* hexagonal ordered Cu3In0.5Ga0.5 in #187: PBEsol bulk modulus 140 GPa